DFT results

With r²SCAN+U, we obtain for AcFe2O8Pa in I-4m2, no. 119 a hole mass (in the ab plane) of 1.1 m_e and a hole mass (along c) of 5.0 m_e.